Q: What does DFT-HSE06 give for a nearest-neighbor C_O–Cu_i pair in alpha-Al2O3 (remark: a level of C_O–Cu_i may be missing)?
A: The binding energy (energy cost of separating the pair) for C_O (q = 0) + Cu_i (q = +1) -> (C_O-Cu_i) (q = +1) is 1.75 eV, the binding energy (energy cost of separating the pair) for C_O (q = -1) + Cu_i (q = +1) -> (C_O-Cu_i) (q = 0) is 1.92 eV and the binding energy (energy cost of separating the pair) for C_O (q = -2) + Cu_i (q = +1) -> (C_O-Cu_i) (q = -1) is 2.31 eV.

Task: estimate the DFT-HSE06 result for a nearest-neighbor v_Si–H_i pair in N2OSi2 (space group Cmc21) (remark: v_Si–H_i(-3) may not be converged; v_Si(-4) may not be converged; v_Si can rearrange into a lower defect).
Answer: binding energy (energy cost of separating the pair) for E_F at the CBM -0.26 eV